HSE06 predicts that the Zr self-interstitial (Zr_i) in baddeleyite (ZrO2) (charge +1, spin 1/2, about C1 symmetry, nucleus: Zr with 7 O at 2.06 to 2.33 Å and 1 Zr at 2.57 Å, 2.57 Å from the atom with the most spin) (remark: hardly checked against measurements for such a metal; much of the isotropic part may be the PAW potential's error; the isotropic part is numerically unsure by about 3 MHz; the orbital term is left out, and may be large; the isotropic part lacks core polarization) has an A(⁹¹Zr) principal value (smallest in magnitude) of 3.84 MHz, a ⁹¹Zr principal hyperfine coupling constant of intermediate magnitude of 8.46 MHz and an A(⁹¹Zr) principal value (largest in magnitude) of 13.2 MHz.